DFT results

formula	space group	theory	result
Pa2BrCl8	C2/m	r2SCAN+rVV10	hole effective mass along c 6.8 m₀; hole effective mass perpendicular to the bc plane 46 m₀
orthorhombic SrCaTi2O6	Pmc2_1, no. 26	r2SCAN meta-GGA	mh* along a 2.4 m₀; hole eff. mass (b direction) 3.1 m₀; hole effective mass along c 3.7 m₀
trigonal AcGa(PO4)2	P-3, no. 147	r2SCAN meta-GGA	effective mass of holes in the a–b plane 2.2 m₀; hole effective mass along c 1.9 m₀
TlMnInBr4	P21/m	r2SCAN+U+rVV10	effective mass of holes at 5° to the c-axis 1.3 m₀; hole eff. mass (b direction) 2.0 m₀; hole effective mass at 5° from the normal to the bc plane 3.0 m₀